With r2SCAN+D3(BJ), we obtain for a free-standing 2D crystal of Ag$_{2}$TeI$_{6}$ (P$\bar{3}$1m, trigonal) (2-layer-thick film) a cleavage energy of 0.22 J/m2.
With DFT (r2SCAN), we obtain for wurtz-stannite Cu$_{2}$MnSiSe$_{4}$ a largest spin moment on one atom of 4.407 μB.
Calculations on the Pb$_\text{Sr}$ defect in BaSrAg$_{2}$Te$_{2}$F$_{2}$ (P4mm, tetragonal) (substitution level 1/4) with hybrid DFT (HSE06) yield a theoretical widest gap near the Fermi level of 2.075 eV and a theoretical gap between filled and empty levels of 2.075 eV.
With r2SCAN+SOC, we obtain for a neutral Au vacancy in Sr2AuBi (P4/mmm) (32-atom cell) a density of states within about 0.4 eV of the Fermi level of 0.324 states/eV per atom.
With DFT (r2SCAN), we obtain for a (11-20) film of Li2TlAsI6 (about 11 Å thick (on the ordered crystal's own axes), with Br for the outermost I) (remark: doubtful: a label or description may not fit the structure that was computed) an ionization energy of 6.33 eV.
With hybrid DFT (HSE06), we obtain for a thin (10$\bar{1}$1)-oriented layer of SiO$_{2}$ (approximately 14 Å thick) a theoretical smallest direct gap of 3.930 eV.
With DFT (r2SCAN), we obtain for the (110) surface of LaN2 (Fm-3m) (4.1 Å film) (remark: doubtful: the cells may differ in a second way, such as a distortion that only some of them made, so their differences needn't come from the stated change) a work function of 2.96 eV.
Calculations on Cd substituting for Mg (site 2 of 5) in Mg14InSn (P4/mmm) (1 in 28) with DFT (PBEsol) yield a density of states within about 0.4 eV of the Fermi level of 0.400 states/eV per atom.